Compound & Case & Functional & Remark & Shortest distance from the molecule's Hf to the surface's Ru [angstrom] & z-position of the precursor Hf relative to the top heavy atom of the undisturbed layer [angstrom] & q_Bader of the adsorbed molecule [e] \\
\hline
clean ruthenium (0001) surface & tetrakis(dimethylamido)hafnium adsorbed on a full inhibitor layer of trichloro(propyl)silane (bound by Si(nPr)Cl3 → SiC3H7Cl* + 2 Cl*; 1.3 per nm²), less one molecule per cell,, 1.57 nm² supercell & r²SCAN+rVV10 & the inhibitors move aside, over an unknown barrier & 2.85 & -1.0 & 0.14 \\